compound & symmetry & system & functional & remark & result & expt. \\
\hline
Bi2Se3 & - & Sb substituting for Se (3-fold site) in a sheet, 8.33% Sb & DFT-PBEsol & doubtful: the moment doesn't fit the electron count, so bands are partly filled on this k-mesh & total magnetic moment per cell 0.776 μ_B; maximum local spin moment 0.095 μ_B & - \\
InAlO3 & R32 & - & MACE-MPA-0 (machine-learned potential) & - & cell volume per atom 10.8 Å³/atom & - \\
monoclinic zinc tungstate(001) surface & - & 10.0 Å slab & DFT (r2SCAN) & - & electron affinity χ 4.59 eV & - \\
BiSbSe3 & - & sheet & rSCAN & doubtful & ionization potential 6.03 eV & - \\
BaI2 & P-62m & Te substituting for I (11-fold site), 8.33% Te & PBE0 & - & calculated energy gap between occupied and unoccupied states 2.151 eV; total magnetic moment per cell 1 μ_B; maximum local spin moment 0.454 μ_B & - \\
Ga2AlSb3(100) surface & I-4m2, tetragonal & 8.8 Å slab & PBE+D4 & doubtful: it includes the strain energy of another functional's geometry & surface energy 0.69 J/m2 & - \\
R-niobium(V) oxide(100) surface & - & 12.9 Å slab & DFT-PBEsol & - & ionization potential 5.90 eV & Nb2O5 (phase not stated): ionisation energy = 7.79 eV \\
bismuth oxyselenide & I4/mmm, tetragonal & arsenic incorporated on the selenium sublattice, 1/5 substitution & DFT-PBE & - & cell length a 3.921 Å; unit-cell edge length c 12.53 Å; mean dopant-site bond length (CN = 20) 3.582 Å; relative change in volume per atom 0.680 % & - \\
Sb4S5Se & P1, triclinic & titanium incorporated on the antimony sublattice (site 2 of 4), 1/12 substitution & DFT (LDA) & doubtful: it includes the strain energy of another functional's geometry & substitution energy E_sub -2.66 eV & - \\
hafnium trisulfide & P21/m, monoclinic & sheet, 1-layer & GLLB-SC & - & directionally averaged hole effective mass (harmonic mean) 0.524 m_0 & - \\
silver & R-3m, rhombohedral & - & DFT (r2SCAN) & - & cell length a 2.908 Å; unit-cell edge length c 21.32 Å; calculated density 10.33 g/cc; mean nearest-neighbour (NN) spacing 2.902 Å; minimum distance between any two atoms 2.902 Å & Ag (Fm-3m): density = 10.5 g/cm³ (bulk) \\
K4OI2(100) surface & I4/mmm, tetragonal & 8.0 Å slab & DFT-PBE & - & calculated E_g 0.94 eV & - \\
MoSTe & Cm, monoclinic & sheet, 1-layer & rVV10 & - & cleaving energy 0.43 J/m2 & - \\
NaLiTaNbO6 & R3, rhombohedral & lead incorporated on the sodium sublattice, 1/4 substitution & PW91 & doubtful: it includes the strain energy of another functional's geometry & substitution energy E_sub 3.13 eV & - \\
NiBiP & Pca21 & - & PET-OMat-S (machine-learned potential) & - & bulk modulus 88 GPa & - \\
rock-salt PbSe & Fm-3m & (001) surface, 12.4 Å film & SCAN & - & electron affinity χ 3.39 eV & PbSe (Fm-3m): electron affinity = 4.2 eV \\
strontium nitride chloride & R-3m, rhombohedral & carbon incorporated on the nitrogen sublattice, biaxial ε_∥ = +1% on (0001), doping level 1/7 & DFT-PBE & - & total magnetic moment per cell 0.999 μ_B; maximum local spin moment 0.311 μ_B & - \\
Pd3P2S8 & P-3m1 & sheet, 2 layers & PBE+D3(BJ) & - & electron affinity χ 4.68 eV & - \\
TaTi3Si4 & Pmmm, orthorhombic & antimony incorporated on the silicon sublattice (site 1 of 2), 1/16 substitution & RPBE & - & electronic density of states near the Fermi level (within about 0.4 eV) 0.587 states/eV per atom & - \\
SnSiO4 & C2221, orthorhombic & - & DFT (r2SCAN) & - & cell length a 7.206 Å; b-axis length 7.229 Å; unit-cell edge length c 7.417 Å & - \\
W3Ge2Si4 & Fmm2, orthorhombic & - & SevenNet-0 (machine-learned potential) & - & formation enthalpy -0.26 eV atom⁻¹ & - \\
TlBiSeTe & R3m, rhombohedral & neutral vacancy on the bismuth sublattice, 28 atoms/cell & DFT-PBEsol & - & mean radial displacement of the defect's first coordination shell (positive outward) 0.115 Å; maximum displacement of a host atom from its unrelaxed position 0.216 Å & - \\
wurtzite magnesium telluride & P63mc, hexagonal & - & WC & doubtful: it includes the strain energy of another functional's geometry & formation enthalpy -0.83 eV atom⁻¹ & formation enthalpy = -209.3 kJ/mol, or -1.085 eV/atom (wurtzite, 298 K) \\
WMoSe4 & Pmmn, orthorhombic & sheet, 2-layer stack & GLLB-SC & doubtful & electron effective mass 0.94 m_0 & - \\
2H-tungsten diselenide & P63/mmc, hexagonal & bromine incorporated on the selenium sublattice, doped with 6.25% bromine and biaxially strained by +1% in the (0001) plane & DFT (LDA) & doubtful & total magnetic moment per cell 0.001 μ_B; maximum local spin moment 0.000 μ_B & - \\
Pb3C2Ge & P3m1, trigonal & boron incorporated on the carbon sublattice (site 2 of 2), B doping level: 5.56% & DFT-PBE & - & cell length a 3.978 Å; unit-cell edge length c 10.34 Å; mean dopant-site bond length (CN = 4) 2.395 Å; relative change in volume per atom -0.166 % & - \\
Lu2LaIn5Ga4 & Pmm2 & - & revPBE & - & electronic density of states near the Fermi level (within about 0.4 eV) 0.416 states/eV per atom & - \\
sodium aurate & C2/m, monoclinic & - & PBE+D4 & doubtful: it includes the strain energy of another functional's geometry & formation enthalpy -0.78 eV atom⁻¹ & - \\
strontium sulfite & P21/m, monoclinic & - & DFT-PBE & - & static dielectric constant 10.3 & - \\
tungsten mononitride & P3m1, trigonal & (0001) biaxial strain, ε_∥ = +1% & DFT-PBE & - & electronic density of states near the Fermi level (within about 0.4 eV) 0.504 states/eV per atom & - \\
niccolite (nickel arsenide) & - & - & DFT-PBE & - & electronic density of states near the Fermi level (within about 0.4 eV) 0.570 states/eV per atom & - \\
aluminum nitride(11-20) surface & - & 9.4 Å slab & SCAN & - & electron affinity χ 2.59 eV & AlN (wurtzite, P63mc): electron affinity = 1.9 eV (298 K) \\